Computed values

Formula & System & Theory & Remark & Result \\
\hline
amorphous SiO$_{2}$ with 4.1 OH/nm² & reaction O-H* + MoO2Cl2 → O-MoO2Cl* + HCl at a full inhibitor layer of bis(dimethylamino)dimethylsilane (bound by SiMe2(NMe2)2 + H* → SiC4H12N* + C2H7N; 2.1 per nm²), surface cell area 1.45 nm², p = 10 Pa & transition-state theory on rev-vdW-DF2//r2SCAN+rVV10 & not checked against measurements; one patch of a glass that a learned potential made; the slab has a lower form; with estimated vibrations & log10 of the site-normalized net reaction rate in s⁻¹ at 250 °C, with competing channels neglected -2.3; log10 of the site-normalized net reaction rate in s⁻¹ at 400 °C, with competing channels neglected -1.9; log10 of the site-normalized net reaction rate in s⁻¹ at 550 °C, with competing channels neglected -1.6 \\
a-Si$_{3}$N$_{4}$ with 4.3 NH$_{2}$/nm² and 4.3 NH/nm² & reaction N-H* + Hf(OiPr)4 → N-Hf(OiPr)3* + iPrOH (Hf(OiPr)4 = tetraisopropoxohafnium) at a full inhibitor layer of acetic acid (bound by AcOH + NH2* → C2H3O2* + NH3; 4.3 per nm²), surface cell area 1.16 nm², p = 10 Pa & transition-state theory on HSE06-D3(BJ)//r2SCAN+rVV10 & not checked against measurements; crowded by its periodic images; its edge-sharing tetrahedra may be unusually reactive; one patch of a glass that a learned potential made; the slab has a lower form; with estimated vibrations & log10 of the site-normalized net reaction rate in s⁻¹ at 150 °C, with competing channels neglected -16.4; log10 of the site-normalized net reaction rate in s⁻¹ at 250 °C, with competing channels neglected -14.6; log10 of the site-normalized net reaction rate in s⁻¹ at 350 °C, with competing channels neglected -13.3 \\
amorphous Al$_{2}$O$_{3}$ with 7.2 OH/nm² & reaction C3H9Si* + H2O → C3H10OSi + H* at a full inhibitor layer of (dimethylamino)trimethylsilane (bound by SiMe3(NMe2) + H* → SiC3H9* + C2H7N; 2.7 per nm²), surface cell area 1.11 nm², p = 10 Pa & transition-state theory on r2SCAN+rVV10 & this method missed its lab check on layers' densities and losses; a higher saddle may lie on the way; a lower path may exist; one patch of a glass that a learned potential made; the slab has a lower form; with estimated vibrations & log10 of the site-normalized net reaction rate in s⁻¹ at 150 °C, with competing channels neglected -10.3; log10 of the site-normalized net reaction rate in s⁻¹ at 250 °C, with competing channels neglected -8.3; log10 of the site-normalized net reaction rate in s⁻¹ at 350 °C, with competing channels neglected -6.9; log10 of the site-normalized net reaction rate in s⁻¹ at 450 °C, with competing channels neglected -5.8 \\
bare W(110) & reaction Mo(CO)6 → Mo(CO)5* + CO* at a full inhibitor layer of trimethoxy(propyl)silane (bound by Si(nPr)(OMe)3 → SiC5H13O2* + CH2O* + ½ H2; 2.0 per nm²), 1.48 nm² cell, gas at 10 Pa & transition-state theory on optB88-vdW//r2SCAN+rVV10 & not checked against measurements; a higher saddle may lie on the way; other bonds change too; the inhibitors move aside, over an unknown barrier; the product can fall back, so it assumes a further step that takes 1 s; with estimated vibrations & log10 of the site-normalized net reaction rate in s⁻¹ at 150 °C, with competing channels neglected -0.8; log10 of the site-normalized net reaction rate in s⁻¹ at 250 °C, with competing channels neglected -3.7; log10 of the site-normalized net reaction rate in s⁻¹ at 350 °C, with competing channels neglected -5.6 \\
bare (110) face of molybdenum & reaction Mo(PhEt)2 → C16H19Mo* + H* (by C-H scission; Mo(PhEt)2 = bis(ethylbenzene)molybdenum) at a full inhibitor layer of acetylacetone (enol) (bound by Hacac → C5H7O2* + ½ H2; 3.3 per nm²), surface cell area 1.54 nm², p = 10 Pa & transition-state theory on r2SCAN+rVV10 & not checked against measurements; assumes that the H is carried off; with estimated vibrations & log10 of the site-normalized net reaction rate in s⁻¹ at 150 °C, with competing channels neglected -18.0; log10 of the site-normalized net reaction rate in s⁻¹ at 250 °C, with competing channels neglected -15.0; log10 of the site-normalized net reaction rate in s⁻¹ at 350 °C, with competing channels neglected -12.9 \\
bare (111) face of copper & reaction HfCp(NMe2)3 → C11H22HfN3* + H* (by C-H scission; HfCp(NMe2)3 = (cyclopentadienyl)tris(dimethylamido)hafnium) at a full inhibitor layer of acetic acid (bound by AcOH → C2H3O2* + ½ H2; 6.7 per nm²), less one molecule per cell,, surface cell area 1.48 nm², p = 10 Pa & transition-state theory on rev-vdW-DF2//r2SCAN+rVV10 & not checked against measurements; a product has no bond to the surface, and might desorb; an unconfirmed saddle; assumes that the H is carried off; with estimated vibrations & log10 of the site-normalized net reaction rate in s⁻¹ at 150 °C, with competing channels neglected -10.6; log10 of the site-normalized net reaction rate in s⁻¹ at 250 °C, with competing channels neglected -9.1; log10 of the site-normalized net reaction rate in s⁻¹ at 350 °C, with competing channels neglected -8.0 \\
bare (0001) face of ruthenium & reaction C6H6N* + NH3 → aniline + NH2* at a full inhibitor layer of aniline (bound by aniline → C6H6N* + ½ H2; 1.9 per nm²), surface cell area 1.57 nm², p = 10 Pa & transition-state theory on rev-vdW-DF2//r2SCAN+rVV10 & r2SCAN+rVV10 missed its lab check on layers' densities and losses; the loss may only thin the layer & log10 of the site-normalized net reaction rate in s⁻¹ at 150 °C, with competing channels neglected -15.1; log10 of the site-normalized net reaction rate in s⁻¹ at 250 °C, with competing channels neglected -10.8; log10 of the site-normalized net reaction rate in s⁻¹ at 350 °C, with competing channels neglected -8.0; log10 of the site-normalized net reaction rate in s⁻¹ at 450 °C, with competing channels neglected -5.9 \\
amorphous HfO2 with 6.7 OH per nm² & reaction OH* + iPrOH → OiPr* + H2O (iPrOH = isopropanol), 1.19 nm² cell, gas at 10 Pa & transition-state theory on optB88-vdW//r2SCAN+rVV10 & r2SCAN+rVV10 missed its lab check on sticking probabilities; one patch of a glass that a learned potential made & log10 of the site-normalized net reaction rate in s⁻¹ at 150 °C, with competing channels neglected 3.9; log10 of the site-normalized net reaction rate in s⁻¹ at 250 °C, with competing channels neglected 4.2; log10 of the site-normalized net reaction rate in s⁻¹ at 350 °C, with competing channels neglected 4.0; log10 of the site-normalized net reaction rate in s⁻¹ at 450 °C, with competing channels neglected 3.9 \\
bare TiN(100) & reaction MoO2Br2 → MoO2Br* + Br* at a full inhibitor layer of bis(dimethylamino)dimethylsilane (bound by SiMe2(NMe2)2 → SiC4H12N* + C2H6N*; 1.1 per nm²), 1.78 nm² cell, gas at 10 Pa & transition-state theory on rev-vdW-DF2//r2SCAN+rVV10 & not checked against measurements; from a constrained structure, not a true saddle; the product can fall back, so it assumes a further step that takes 1 s; with estimated vibrations & log10 of the site-normalized net reaction rate in s⁻¹ at 250 °C, with competing channels neglected 2.6; log10 of the site-normalized net reaction rate in s⁻¹ at 400 °C, with competing channels neglected 2.3; log10 of the site-normalized net reaction rate in s⁻¹ at 550 °C, with competing channels neglected 2.1 \\
bare Pt(111) & reaction RuCpEt(CO)2 → Ru(C5H5)Et(CO)* + CO* (RuCpEt(CO)2 = dicarbonyl(cyclopentadienyl)(ethyl)ruthenium), 1.07 nm² cell, gas at 10 Pa & transition-state theory on rev-vdW-DF2//r2SCAN+rVV10 & this method missed its lab check on sticking probabilities; its electronic state is in doubt & log10 of the site-normalized net reaction rate in s⁻¹ at 150 °C, with competing channels neglected 4.2; log10 of the site-normalized net reaction rate in s⁻¹ at 250 °C, with competing channels neglected 4.1; log10 of the site-normalized net reaction rate in s⁻¹ at 350 °C, with competing channels neglected 3.9; log10 of the site-normalized net reaction rate in s⁻¹ at 450 °C, with competing channels neglected 2.8 \\